Simulation summary

We ran ωB97M-V//ωB97X-D3(BJ) on the electron-impact fragmentation of GaF₂Cl gas into the cation GaFCl⁺ and the atomic anion F⁻ (remark: not checked against measurements) and found that its thermodynamic energy threshold E_thr at 0 K is 10.41 eV.
When the gas-phase reaction SnCl3(StBu) → SnCl3 + StBu is calculated with a collision-limit estimate on r2SCAN-D4//PBE0-D3(BJ) (remark: not checked against measurements), the log10 of the upper limit to the high-pressure-limit rate constant (s⁻¹) at 200 °C is -9.3, the log10 of the upper limit to the high-pressure-limit rate constant (s⁻¹) at 300 °C is -4.2 and the log10 of the upper limit to the high-pressure-limit rate constant (s⁻¹) at 400 °C is -0.7.
When a free-standing (100) slab of monoclinic (P21/c) ZrO₂ with 7 cation layers (without adsorbed species) is calculated with r2SCAN+rVV10 (remark: not checked against measurements), the mean M–(μ_2-O) bond distance on the face with the lower vacuum energy level is 2.05 Å, the average Bader charge of O bonded to 2 cations at the surface with the lower vacuum level is -1.27 e, the mean M–(μ_3-O) bond distance on the face with the lower vacuum energy level is 2.09 Å and the average Bader charge of O bonded to 3 cations at the surface with the lower vacuum level is -1.31 e.
We ran PBE0-D3(BJ)//ωB97X-D3(BJ) on gaseous Mo(CH3)Cl3 (remark: the singlet is spin-contaminated, so the true gap may be twice this) and found that its E(singlet) − E(triplet) is 38.1 kJ/mol.